DFT results

When the gas-phase dissociative electron attachment e⁻ + Ga(O2CH)2 → Ga(O2CH)⁻ (rearranged) + O2CH is calculated with ωB97M-V//ωB97X-D3(BJ) (remark: not checked against measurements), the thermochemical threshold energy at 0 K is 2.26 eV.
When the gas-phase dissociative ionization e⁻ + MgH2 → MgH + H⁺ + 2 e⁻ is calculated with B2GP-PLYP-D3(BJ)//ωB97X-D3(BJ) (remark: not checked against measurements), the thermochemical threshold energy at 0 K is 16.45 eV.
When the electron-induced loss of a singly charged iodine cation from gas-phase SnCl<sub>2</sub>I leaving neutral SnCl<sub>2</sub> and 2 free electrons is calculated with CCSD(T)//ωB97X-D3(BJ) (remark: not checked against measurements), the thermochemical threshold energy at 0 K is 10.94 eV.
When the gas-phase ion-pair formation e⁻ + SiMe2F2 → SiMe2F⁺ + F⁻ + e⁻ is calculated with CCSD(T)//ωB97X-D3(BJ) (remark: not checked against measurements), the thermochemical threshold energy at 0 K is 10.48 eV.
When the gas-phase dissociative ionization e⁻ + In(OiPr)2 → In(OiPr) + OiPr⁺ (rearranged) + 2 e⁻ is calculated with r²SCAN-D4//ωB97X-D3(BJ) (remark: not checked against measurements), the thermochemical threshold energy at 0 K is 7.04 eV.
When the gas-phase ion-pair formation e⁻ + AlH2(NMe2) → AlH(NMe2)⁺ + H⁻ + e⁻ is calculated with r²SCAN-D4//ωB97X-D3(BJ) (remark: not checked against measurements), the thermochemical threshold energy at 0 K is 9.61 eV.
When the electron-induced loss of a singly charged chlorine cation from gas-phase Zn(GeH<sub>3</sub>)Cl leaving neutral Zn(GeH<sub>3</sub>) and 2 free electrons is calculated with ωB97M-V//ωB97X-D3(BJ) (remark: not checked against measurements), the thermochemical threshold energy at 0 K is 17.53 eV.
We ran CCSD(T)//ωB97X-D3(BJ) on the gas-phase ion-pair formation e⁻ + Nb(NMe2) → Nb⁺ + NMe2⁻ + e⁻ (remark: not checked against measurements; an atom's spin-orbit lowering may be too small) and found that its thermochemical threshold energy at 0 K is 9.82 eV.
We ran r²SCAN-D4//ωB97X-D3(BJ) on the SiH<sub>2</sub>I + F⁻ channel of DEA to gaseous SiH<sub>2</sub>FI (remark: not checked against measurements) and found that its thermochemical threshold energy at 0 K is 2.95 eV.
When the gas-phase dissociative electron attachment e⁻ + InBr2I → InBrI + Br⁻ is calculated with PBE0-D3(BJ)//ωB97X-D3(BJ) (remark: not checked against measurements), the thermochemical threshold energy at 0 K is -0.17 eV.
We ran r²SCAN-D4//ωB97X-D3(BJ) on the gas-phase dissociative ionization e⁻ + InMeCl2 → InCl2⁺ + CH3 + 2 e⁻ (remark: not checked against measurements) and found that its thermochemical threshold energy at 0 K is 10.64 eV.
When the gas-phase dissociative ionization e⁻ + PhOMe → Ph + OCH3⁺ (rearranged) + 2 e⁻ (parent molecule: anisole) is calculated with CCSD(T)//ωB97X-D3(BJ), the thermochemical threshold energy at 0 K is 11.47 eV.
We ran ωB97M-V//ωB97X-D3(BJ) on the gas-phase dissociative ionization e⁻ + Zn(SiH3) → Zn + SiH3⁺ + 2 e⁻ (remark: not checked against measurements) and found that its thermochemical threshold energy at 0 K is 8.60 eV.
When the gas-phase dissociative ionization e⁻ + ScCp2 → ScCp + Cp⁺ + 2 e⁻ is calculated with ωB97M-V//ωB97X-D3(BJ) (remark: not checked against measurements), the thermochemical threshold energy at 0 K is 12.88 eV.
When the gas-phase dissociative electron attachment e⁻ + SiH2(OH2) → SiH(OH2)⁻ (as loosely held pieces) + H is calculated with PBE0-D3(BJ)//ωB97X-D3(BJ) (remark: not checked against measurements), the thermochemical threshold energy at 0 K is 1.98 eV.
We ran ωB97M-V//ωB97X-D3(BJ) on the gas-phase dissociative electron attachment e⁻ + GeMeBr2 → GeMeBr⁻ + Br (remark: not checked against measurements) and found that its thermochemical threshold energy at 0 K is 0.85 eV.
When the gas-phase dissociative ionization e⁻ + W(CO)(NH3) → W(NH3)⁺ + CO + 2 e⁻ is calculated with B2GP-PLYP-D3(BJ)//ωB97X-D3(BJ) (remark: not checked against measurements), the thermochemical threshold energy at 0 K is 7.64 eV.
When the gas-phase ion-pair formation e⁻ + PhNHMe → C6H6N⁺ (SMILES [NH]c1ccccc1) + CH3⁻ + e⁻ (parent molecule: N-methylaniline) is calculated with B2GP-PLYP-D3(BJ)//ωB97X-D3(BJ) (remark: not checked against measurements), the thermochemical threshold energy at 0 K is 11.02 eV.
We ran ωB97M-V//ωB97X-D3(BJ) on the Cl⁻ + Ti(SiCl<sub>3</sub>)Cl<sub>2</sub>⁺ ion-pair channel of gas-phase Ti(SiCl<sub>3</sub>)Cl<sub>3</sub> under electron impact (remark: not checked against measurements; a ground state's spin is unsure) and found that its thermochemical threshold energy at 0 K is 8.05 eV.
When the gas-phase ion-pair formation e⁻ + GeMeF2 → GeF2⁻ + CH3⁺ + e⁻ is calculated with PBE0-D3(BJ)//ωB97X-D3(BJ) (remark: not checked against measurements), the thermochemical threshold energy at 0 K is 10.25 eV.
We ran B2GP-PLYP-D3(BJ)//ωB97X-D3(BJ) on the gas-phase DEA reaction SnCl<sub>2</sub>Br + e⁻ → SnClBr⁻ + Cl (remark: not checked against measurements) and found that its thermochemical threshold energy at 0 K is 0.17 eV.
We ran ωB97M-V//ωB97X-D3(BJ) on the gas-phase dissociative ionization e⁻ + Si(NH2)(NMe2)3 → Si(NH2)(NMe2)2 + NMe2⁺ + 2 e⁻ (remark: not checked against measurements; a ground state's spin is unsure; the ion is taken intact, though it has a lower isomer) and found that its thermochemical threshold energy at 0 K is 13.14 eV.
We ran CCSD(T)//ωB97X-D3(BJ) on the gas-phase DI process e⁻ + Si(GeH<sub>3</sub>)Cl<sub>3</sub> → 2e⁻ + SiCl<sub>3</sub>⁺ + GeH<sub>3</sub> (remark: not checked against measurements) and found that its thermochemical threshold energy at 0 K is 11.03 eV.
When the gas-phase DEA reaction SbF<sub>3</sub> + e⁻ → SbF<sub>2</sub>⁻ + F is calculated with r²SCAN-D4//ωB97X-D3(BJ) (remark: not checked against measurements), the thermochemical threshold energy at 0 K is 3.70 eV.
When the PHCl + H⁻ channel of DEA to gaseous PH<sub>2</sub>Cl is calculated with PBE0-D3(BJ)//ωB97X-D3(BJ) (remark: not checked against measurements), the thermochemical threshold energy at 0 K is 2.54 eV.
When the CI + I⁻ channel of DEA to gaseous CI<sub>2</sub> is calculated with B2GP-PLYP-D3(BJ)//ωB97X-D3(BJ) (remark: not checked against measurements), the thermochemical threshold energy at 0 K is -0.83 eV.
When the O⁻ + RuO<sub>2</sub>F<sub>2</sub>⁺ ion-pair channel of gas-phase RuO<sub>3</sub>F<sub>2</sub> under electron impact is calculated with ωB97M-V//ωB97X-D3(BJ) (remark: not checked against measurements; spin-contaminated), the thermochemical threshold energy at 0 K is 11.11 eV.
We ran ωB97M-V//ωB97X-D3(BJ) on the electron-attachment-induced fragmentation of vapor-phase IrCl3Br into IrCl3⁻ and neutral Br (remark: not checked against measurements; includes a large, rough spin-orbit shift; a ground state's spin is unsure) and found that its thermochemical threshold energy at 0 K is -2.03 eV.
When the gas-phase ion-pair formation e⁻ + MoCpCl(CO)2 → MoCp(CO)2⁺ + Cl⁻ + e⁻ is calculated with r²SCAN-D4//ωB97X-D3(BJ) (remark: not checked against measurements; a ground state's spin is unsure), the thermochemical threshold energy at 0 K is 7.43 eV.
When the gas-phase DEA reaction ZrOBr + e⁻ → ZrO⁻ + Br is calculated with CCSD(T)//ωB97X-D3(BJ) (remark: not checked against measurements; some of this molecule's thresholds have a large triples correction), the thermochemical threshold energy at 0 K is 2.87 eV.
We ran CCSD(T)//ωB97X-D3(BJ) on the dipolar dissociation (DD) channel e⁻ + Ir(O<sub>2</sub>CH)<sub>2</sub> → [O<sub>2</sub>CH]⁻ + [Ir(O<sub>2</sub>CH)]⁺ + e⁻ (gas phase) (remark: not checked against measurements) and found that its thermochemical threshold energy at 0 K is 9.71 eV.
We ran PBE0-D3(BJ)//ωB97X-D3(BJ) on the gas-phase dissociative electron attachment e⁻ + Nb(NtBu)Cl3 → Nb(NtBu)Cl2⁻ + Cl (remark: not checked against measurements; a ground state's spin is unsure) and found that its thermochemical threshold energy at 0 K is 2.93 eV.